Simulation summary

crystal; space group; case; functional; share of the lattice thermal conductivity that is tunnelling between modes at 300 K by the Boltzmann equation in a learned potential [%]; share of the heat-carrying phonons' scattering that is by four-phonon collisions at 300 K by the Boltzmann equation in a learned potential [%]; free path beyond which half of the heat is carried at 300 K by the Boltzmann equation in a learned potential [nm]
Cs3NaTiO4; P212121; temperature: 300; Boltzmann equation in PET-MAD, on a structure that the potential relaxed and DFT didn't; 56; 21; 1.4
RuAsTe; P2_1/c, no. 14; temperature: 300; Boltzmann equation in PET-OMat, on a structure that the potential relaxed and DFT didn't; 1; 4; 85.8
K2Na3TlO4; Pmc2_1, no. 26; temperature: 300; Boltzmann equation in PET-MAD, on a structure that the potential relaxed and DFT didn't; 40; 13; 11.3
LuTaN2; R3m; temperature: 300; Boltzmann equation in PET-MAD, on a structure that the potential relaxed and DFT didn't; 0.0; 15; 133.0
magnesium iodide (MgI2); Pbcn, no. 60; temperature: 300; Boltzmann equation in PET-OMAD, on a structure that the potential relaxed and DFT didn't; 16; 17; 8.5
sodium yttrium sulfide (NaYS2); R-3m, no. 166; temperature: 300; Boltzmann equation in PET-MAD, on a structure that the potential relaxed and DFT didn't; 2; 11; 18.7
CaBeAsF; R-3m, no. 166; temperature: 300; Boltzmann equation in PET-MAD, on a structure that the potential relaxed and DFT didn't; 1; 9; 24.3
CsAg3Dy2S5; Cmcm; temperature: 300; Boltzmann equation in PET-OMat, on a structure that the potential relaxed and DFT didn't; 21; 15; 22.1
LiTcN2; P6_3/mmc, no. 194; temperature: 300; Boltzmann equation in PET-OMat, on a structure that the potential relaxed and DFT didn't; 1; 17; 21.3
CaPdF4; I4/mcm, no. 140; temperature: 300; Boltzmann equation in PET-MAD, on a structure that the potential relaxed and DFT didn't; 7; 6; 21.8
TlLu2Ga3O9; P6_3cm, no. 185; temperature: 300; Boltzmann equation in PET-MAD, on a structure that the potential relaxed and DFT didn't; 5; 5; 81.7
PdPt3S4; Cmmm; temperature: 300; Boltzmann equation in PET-MAD, on a structure that the potential relaxed and DFT didn't; 0.0; 10; 153.6
NaCaI3; R-3; temperature: 300; Boltzmann equation in PET-MAD, on a structure that the potential relaxed and DFT didn't; 16; 18; 14.0
BaZn2S3; P-4m2, no. 115; temperature: 300; Boltzmann equation in PET-MAD, on a structure that the potential relaxed and DFT didn't; 6; 11; 21.2
CsGaS3; Cc, no. 9; temperature: 300; Boltzmann equation in PET-MAD, on a structure that the potential relaxed and DFT didn't; 32; 20; 3.2
LaAcO3; P-3m1; temperature: 300; Boltzmann equation in PET-MAD, on a structure that the potential relaxed and DFT didn't; 9; 13; 10.6
K2AgP; Cmcm; temperature: 300; Boltzmann equation in PET-MAD, on a structure that the potential relaxed and DFT didn't; 9; 17; 8.9
NaHg2O2Br; P6_222, no. 180; temperature: 300; Boltzmann equation in PET-MAD, on a structure that the potential relaxed and DFT didn't; 28; 25; 5.1
CsCuTeO3; C2/m, no. 12; temperature: 300; Boltzmann equation in PET-MAD, on a structure that the potential relaxed and DFT didn't; 28; 22; 5.4
Hg2GeS4; I-4, no. 82; temperature: 300; Boltzmann equation in PET-MAD, on a structure that the potential relaxed and DFT didn't; 10; 19; 33.6
MgPdF6; R-3, no. 148; temperature: 300; Boltzmann equation in PET-MAD, on a structure that the potential relaxed and DFT didn't; 3; 8; 36.8
Ba2CdP2; Ibam, no. 72; temperature: 300; Boltzmann equation in PET-MAD, on a structure that the potential relaxed and DFT didn't; 12; 11; 12.3
potassium hexafluoroaurate (KAuF6); R-3, no. 148; temperature: 300; Boltzmann equation in PET-MAD, on a structure that the potential relaxed and DFT didn't; 14; 22; 6.1
Tm2PS2F; P2_1/m, no. 11; temperature: 300; Boltzmann equation in PET-OMat, on a structure that the potential relaxed and DFT didn't; 10; 7; 18.8
NaAlSi2S6; Cc, no. 9; temperature: 300; Boltzmann equation in PET-MAD, on a structure that the potential relaxed and DFT didn't; 31; 15; 12.0
YNb3S6; Cm; temperature: 300; Boltzmann equation in PET-MAD, on a structure that the potential relaxed and DFT didn't; 1; 5; 54.6
barium hexachloroplatinate (BaPtCl6); R-3, no. 148; temperature: 300; Boltzmann equation in PET-MAD, on a structure that the potential relaxed and DFT didn't; 13; 16; 8.9
KBaAlF6; P3m1, no. 156; temperature: 300; Boltzmann equation in PET-MAD, on a structure that the potential relaxed and DFT didn't; 10; 13; 7.8
calcium bromide (CaBr2); Pbcn, no. 60; temperature: 300; Boltzmann equation in PET-MAD, on a structure that the potential relaxed and DFT didn't; 15; 19; 5.5
orthorhombic calcium chloride; Pnnm, no. 58; temperature: 300; Boltzmann equation in PET-MAD, on a structure that the potential relaxed and DFT didn't; 13; 25; 3.1
CuGaGe2P4; I-42m, no. 121; temperature: 300; Boltzmann equation in PET-MAD, on a structure that the potential relaxed and DFT didn't; 0.0; 12; 404.9
alpha-quartz-type beryllium fluoride; -; temperature: 300; Boltzmann equation in PET-MAD, on a structure that the potential relaxed and DFT didn't; 18; 19; 2.6